Formula	Method	Remark	Thermochemical threshold energy at 0 K [eV]
the gas-phase dissociative electron attachment e⁻ + WH2Cl2 → WHCl2 + H⁻	CCSD(T)//ωB97X-D3(BJ)	not checked against measurements	2.14